Calculated properties

compound & case & theory & remark & transition-state energy (relative to the free gas and the empty glass) [eV] & activation barrier (from the molecule's lowest state beside the bond) [eV] \\
\hline
SiO$_2$ glass of ordinary density modelled by the bond-switching method & reaction Si-O + HBr → Si-Br + H-O of one molecule with one Si-O bond, for one 1.64 Å Si–O bond chosen for its low-energy transition state, attacked Si coordinated by 4 O, leaving O by 2 Si, Si–O–Si angle 113° & rev-vdW-DF2 on r2SCAN+rVV10 geometries & barely checked against measurements; the glass is a bond-switching model; probably about 0.2 eV too low, to judge by coupled cluster on molecules; the highest of 2 saddles & 0.62 & 0.80 \\